Simulation summary

crystal, symmetry, theory, result
ThSnS, P4/nmm, "r2SCAN+rVV10, with independent particles", "imaginary part of the film's refractive index at 193 nm 2.13; n_film(193 nm) 1.87; layer thickness d (OD = 3, λ = 193 nm) 50 nm"
AlNbO4, "I41md, no. 109", "r2SCAN with the gap of HSE06, with independent particles", imaginary part of the film's refractive index at 193 nm 1.48; n_film(193 nm) 2.24
MgNi2V2O8, "Cmce, no. 64", "r2SCAN with the gap of HSE06, with independent particles", imaginary part of the film's refractive index at 193 nm 1.31; n_film(193 nm) 2.55
Ga2Al3SeI9, "P1, no. 1", "r2SCAN with the gap of HSE06, with independent particles", imaginary part of the film's refractive index at 193 nm 1.24; n_film(193 nm) 2.21
Sb3AsO6, "P21, no. 4", "r2SCAN with the gap of HSE06, with independent particles", imaginary part of the film's refractive index at 193 nm 1.01; n_film(193 nm) 2.09
LiCu3HfTiO6, "C2, no. 5", "r2SCAN+U with the gap of HSE06, with independent particles", imaginary part of the film's refractive index at 193 nm 1.27; n_film(193 nm) 2.05
Hg3As4O8, "P21/c, no. 14", "r2SCAN+rVV10 with the gap of HSE06, with independent particles", imaginary part of the film's refractive index at 193 nm 1.09; n_film(193 nm) 2.14
Pb3CrO6, "P-1, no. 2", "r2SCAN with the gap of HSE06, with independent particles", imaginary part of the film's refractive index at 193 nm 1.19; n_film(193 nm) 2.35
Zn3In8Sn3N14, "P21, no. 4", "r2SCAN+rVV10 with the gap of HSE06, with independent particles", imaginary part of the film's refractive index at 193 nm 1.20; n_film(193 nm) 2.22
Ba3Y4O9, "R32, no. 155", "r2SCAN with the gap of HSE06, with independent particles", imaginary part of the film's refractive index at 193 nm 0.39; n_film(193 nm) 2.46
Nd2Cd6Se9, "P-31m, no. 162", "r2SCAN with the gap of HSE06, with independent particles", imaginary part of the film's refractive index at 193 nm 1.59; n_film(193 nm) 2.21
Ni4TaNb4Sb3O24, "Cmm2, no. 35", "r2SCAN+U with the gap of HSE06, with independent particles", imaginary part of the film's refractive index at 193 nm 1.14; n_film(193 nm) 2.18
MnNiSn, "Cmcm, no. 63", "r2SCAN, with independent particles", "imaginary part of the film's refractive index at 193 nm 2.23; n_film(193 nm) 1.59; layer thickness d (OD = 3, λ = 193 nm) 48 nm"
TiNbB2, "Amm2, no. 38", "r2SCAN, with independent particles", "imaginary part of the film's refractive index at 193 nm 2.21; n_film(193 nm) 1.87; layer thickness d (OD = 3, λ = 193 nm) 48 nm"
Gd2O3, "Ia-3, no. 206", "r2SCAN with the gap of HSE06, with independent particles", imaginary part of the film's refractive index at 193 nm 0.47; n_film(193 nm) 2.63
Mn4GeSi3, "P21, no. 4", "r2SCAN, with independent particles", "imaginary part of the film's refractive index at 193 nm 2.75; n_film(193 nm) 2.73; layer thickness d (OD = 3, λ = 193 nm) 37 nm"
CuTiO3, P-1, "r2SCAN+U with the gap of HSE06, with independent particles", imaginary part of the film's refractive index at 193 nm 1.25; n_film(193 nm) 2.19
Ba5O3Se2, "Immm, no. 71", "r2SCAN+rVV10 with the gap of HSE06, with independent particles", imaginary part of the film's refractive index at 193 nm 1.17; n_film(193 nm) 2.42
W2AlB2, "P4/mbm, no. 127", "r2SCAN+rVV10, with independent particles", "imaginary part of the film's refractive index at 193 nm 1.96; n_film(193 nm) 2.47; layer thickness d (OD = 3, λ = 193 nm) 53 nm"
Nb5SiSb2, Cmcm, "r2SCAN+rVV10, with independent particles", "imaginary part of the film's refractive index at 193 nm 2.52; n_film(193 nm) 1.96; layer thickness d (OD = 3, λ = 193 nm) 42 nm"
CaBi2O4, "P1, no. 1", "r2SCAN with the gap of HSE06, with independent particles", imaginary part of the film's refractive index at 193 nm 1.25; n_film(193 nm) 2.24
double perovskite Ca2AlNbO6, -, "r2SCAN with the gap of HSE06, with independent particles", imaginary part of the film's refractive index at 193 nm 1.54; n_film(193 nm) 2.07
Co3PtSi4, "R3, no. 146", "r2SCAN, with independent particles", "imaginary part of the film's refractive index at 193 nm 2.69; n_film(193 nm) 2.62; layer thickness d (OD = 3, λ = 193 nm) 38 nm"
La2O2Te, "I4/mmm, no. 139", "r2SCAN+rVV10 with the gap of HSE06, with independent particles", imaginary part of the film's refractive index at 193 nm 1.26; n_film(193 nm) 2.39